Crystal; Case; Theory; Remark; Result
clean monoclinic ZrO₂(1̄11); ordered monolayer of the sulfonic acid C10H5F17O3S (R-SO3H → RSO3* + H*, R = 1H,1H,2H,2H-perfluorodecyl, H* on a surface anion), grafting density 2.25 molecules/nm², 1 per simulation cell; optB88-vdW on rev-vdW-DF2 geometries; not checked against measurements; energy change per molecule on reaction of the gas with the uncoated surface (negative if energy is released) -4.17 eV
individual Y atom on the (111) surface of Al; -; RPBE; the same calculation in r2SCAN+rVV10 missed its lab check on metal adatoms; atomic adsorption energy with respect to the isolated atom (negative means binding) -3.247 eV